First-principles data

## orthorhombic CoNiInSb (#51), neutral Co-on-In antisite, 32 atoms per supercell
HSE03 results
electronic density of states near the Fermi level (within about 0.4 eV): 0.372 states/eV per atom
spin polarisation of the electronic states near the Fermi level: -1.94 %
total spin moment per cell: 12.92 Bohr magnetons
maximum local spin moment: 2.109 Bohr magnetons

## rhombohedral ScNiPt3Au (#160)
r²SCAN+rVV10 results
electronic density of states near the Fermi level (within about 0.4 eV): 0.633 states/eV per atom